Calculated properties

AuBaZn in P6_3/mmc by r2SCAN -> Ba 5d PDOS at E_F (states/eV/Ba atom) 1.02, Au 5d PDOS at E_F (states/eV/Au atom) 0.058, Zn 3d PDOS at E_F (states/eV/Zn atom) 0.005
GeNa2PuS4 in P2/m by r2SCAN -> net magnetization 0.0 μ_B/atom